Calculated properties

crystal  symmetry  case  theory  result
ordered InSb<sub>0.5</sub>P<sub>0.5</sub>  P-4m2, tetragonal  -  LDA  calculated VBM–CBM gap 0.00 eV
Ca<sub>2</sub>LiNSe  P4/mmm, tetragonal  at the lattice parameters of LiCa<sub>2</sub>NTe  r²SCAN  average nearest-neighbor distance 2.480 angstrom; Se-site bond length averaged over the 12 nearest neighbours 3.315 angstrom